First-principles data

PBEsol predicts that Fe2Mn in No. 12 (uniaxially strained by +2.4% along [001]) has a distance from manganese to the furthest atom in its first coordination sphere of 2.521 Å and an average lateral strain of -0.511 %.
PBEsol gives CoMn2O3 in No. 71 (biaxially strained by -2.4% in the (001) plane) a distance from manganese to the furthest atom in its first coordination sphere of 2.139 Å and a (001) out-of-plane strain of 3.068 %.
rev-vdW-DF2 predicts that FMnO in No. 62 (biaxially strained by -1% in the (100) plane) has a distance from manganese to the furthest atom in its first coordination sphere of 2.087 Å and a (100) out-of-plane strain of 1.005 %.
LDA predicts that FeMnNiPt in No. 65 has a distance from manganese to the furthest atom in its first coordination sphere of 2.103 Å.